Q: What does HISS+SOC give for TaRu2Al2Ge (I4/mmm)?
A: The theoretical band gap is 0.0 eV.